{"formula": "amorphous Al2O3 with 7.2 F per nm²", "case": "reaction Al* + 3 F* + 2 HNMe2(g) → Al vacancy + AlF(NMe2)2(g) + 2 HF(g) at a top Al atom (originally bonded to 2 O and 2 F), 1.11 nm² cell", "xc": "ωB97M-V//r²SCAN+rVV10", "remark": "r2SCAN+rVV10 missed its lab check on which materials etch; one patch of a glass that a learned potential made; the surface is metastable, as it has a lower form", "ΔE_rxn per atom removed (overall reaction) [eV]": 5.11}
{"formula": "α-AlF3 (11-20) surface", "case": "reaction Al* + 3 F* + Al(CH3)3(g) → Al vacancy + AlF2(CH3)(g) + AlF(CH3)2(g) at a top Al atom (originally bonded to 5 F), lateral cell area of 1.39 nm²", "xc": "ωB97M-V//r²SCAN+rVV10", "remark": "r2SCAN+rVV10 missed its lab check on which materials etch", "ΔE_rxn per atom removed (overall reaction) [eV]": 3.63}
{"formula": "HfF4(100)", "case": "reaction Hf* + 4 F* + 4 Zn(C2H5)2(g) → Hf vacancy + Hf(C2H5)4(g) + 4 ZnF(C2H5)(g) at a top Hf atom (originally bonded to 6 F), 1.52 nm² cell", "xc": "r²SCAN+rVV10", "remark": "this method missed its lab check on which materials etch", "ΔE_rxn per atom removed (overall reaction) [eV]": 8.52}
{"formula": "a-HfO2 with an areal fluorine density of 6.7×10¹⁴ cm⁻²", "case": "reaction Hf* + 4 F* + C2H6(g) → Hf vacancy + HfF3(C2H5)(g) + HF(g) at a top Hf atom (originally bonded to 5 F and 1 O), lateral cell area of 1.19 nm²", "xc": "RPBE//r²SCAN+rVV10", "remark": "r2SCAN+rVV10 missed its lab check on which materials etch; one patch of a glass that a learned potential made; the surface is metastable, as it has a lower form", "ΔE_rxn per atom removed (overall reaction) [eV]": 3.83}
{"formula": "(100) surface of β-ZrF4", "case": "reaction Zr* + 4 F* + H2(g) → Zr vacancy + ZrHF3(g) + HF(g) at a top Zr atom (originally bonded to 6 F), lateral cell area of 1.54 nm²", "xc": "rev-vdW-DF2//r²SCAN+rVV10", "remark": "r2SCAN+rVV10 missed its lab check on which materials etch", "ΔE_rxn per atom removed (overall reaction) [eV]": 4.77}
{"formula": "amorphous HfF4", "case": "reaction Hf* + 4 F* + SiBr4(g) → Hf vacancy + HfF3Br(g) + SiFBr3(g) at a top Hf atom (originally bonded to 6 F), 1.39 nm² cell", "xc": "rev-vdW-DF2//r²SCAN+rVV10", "remark": "r2SCAN+rVV10 missed its lab check on which materials etch; one site of one small amorphous model", "ΔE_rxn per atom removed (overall reaction) [eV]": 1.96}
{"formula": "bare wurtzite ZnO(10-10)", "case": "reaction Zn* + 2 HCl(g) + DME(g) → Zn vacancy holding 2 H + ZnCl2(DME)(g) (DME = 1,2-dimethoxyethane) at a top Zn atom (originally bonded to 3 O), 1.34 nm² cell", "xc": "r²SCAN+rVV10", "remark": "not checked against measurements", "ΔE_rxn per atom removed (overall reaction) [eV]": -2.33}